{"formula": "monoclinic ordered In₀.₅Ga₁.₅Te₅", "sg": "Cm", "xc": "r²SCAN+D3(BJ)", "energy relative to the composition-weighted average of Ga₂Te₅ and In₂Te₅ in their Cmc21 forms [meV/atom]": 5.278}
{"formula": "monoclinic ordered In₁.₅Ga₀.₅Te₅", "sg": "Cm", "xc": "BEEF-vdW", "remark": "doubtful: it includes the strain energy of another functional's geometry", "energy relative to the composition-weighted average of Ga₂Te₅ and In₂Te₅ in their Cmc21 forms [meV/atom]": 2.734}